Computed values

crystal	theory	remark	harmonic free energy of adsorption at 10 Pa (200 °C) [eV]	harmonic free energy of adsorption at 10 Pa (300 °C) [eV]	harmonic free energy of adsorption at 10 Pa (400 °C) [eV]
CH$_{2}$NH adsorbate on Al/Cu-terminated θ-phase CuAl$_{2}$(101)	optB88-vdW//rev-vdW-DF2	the same calculation in rev-vdW-DF2 missed its lab check on binding energies	-0.36	-0.09	0.18
AlH2(CH3) adsorbed on Al/Cu-terminated η2-CuAl(001) (axes b < c < a)	r²SCAN+rVV10//rev-vdW-DF2	the same calculation in rev-vdW-DF2 missed its lab check on binding energies	-1.13	-0.87	-0.61
H$_{2}$O on Al-terminated Ni$_{2}$Al$_{3}$(10$\bar{1}$1)	optB88-vdW//rev-vdW-DF2	the same calculation in rev-vdW-DF2 missed its lab check on binding energies	0.34	0.56	0.77
adsorbed cyclo[CH$_{2}$CH$_{2}$CH$_{2}$CH$_{2}$CH$_{2}$] on the Al-terminated NiAl(100) surface	optB88-vdW//rev-vdW-DF2	the same calculation in rev-vdW-DF2 missed its lab check on binding energies	0.64	0.87	1.09
cyclo[CH2CH2CH2CH2CH2CH2] adsorbed on Rh(100)	rev-vdW-DF2	this method missed its lab check on binding energies	0.32	0.55	0.77
CH$_{3}$CH$_{2}$CH$_{3}$ at Al-terminated ZrAl$_{3}$(110) (D0₂₃ phase)	rev-vdW-DF2	this method missed its lab check on binding energies	0.77	0.98	1.19